First-principles data

At the TM level, cubic chromium selenide (CrSe2) (Pa-3, No. 205) shows an average DOS within approximately ±0.4 eV of the Fermi level of 0.363 states/eV per atom, a spin polarization P close to the Fermi level of 11.46 % and a maximum local spin moment of 2.574 Bohr magnetons.
At the r2SCAN level, AgTaNb2W4 (C2/m) shows a ρ_calc of 15.02 g/cm³, a ⟨d_NN⟩ of 2.762 Å, a lattice parameter a of 5.582 Å, a unit-cell parameter b of 9.131 Å, a lattice parameter c of 5.573 Å and a cell angle beta (conventional cell) of 109.6 degrees.
At the PBEsol level, cubic barium gallium oxide (Ba3GaO) (Pm-3m, No. 221) shows a Hill-averaged Poisson ratio of 0.293, an aggregate compressional wave velocity V_P of 3.350 km/s, a transverse sound velocity v_t of the polycrystalline aggregate of 1.812 km/s and a Debye temperature derived from elastic moduli of 192.5 K.
At the SevenNet-0 (machine-learned potential) level, rhombohedral lithium samarium sulfide (LiSmS2) (R-3m, No. 166) (+1.12% shear strain between [0001] and [11-20]) shows an E_strain of 0.095 meV atom⁻¹ and a shear stress of 0.131 GPa.
According to r2SCAN, C15 ZrCo2 (Fd-3m) (+0.8% uniaxial strain along [001]) has a bulk resistivity at room temperature of 46 μΩ·cm.
According to MACE-MPA-0 (machine-learned potential), CuAl2-type In2Cu (+4.5% shear strain between [001] and [100]) (remark: without LO-TO splitting) has an ω_max(Γ) of 154 1/cm.
According to GFN1-xTB (tight binding), trigonal BAl3P3As (P3m1, No. 156) has a bulk modulus of 84 GPa.
At the vdW-DF level, triclinic GaPOS3 (P1, No. 1) shows a formation energy from the elements of -0.9 eV atom⁻¹.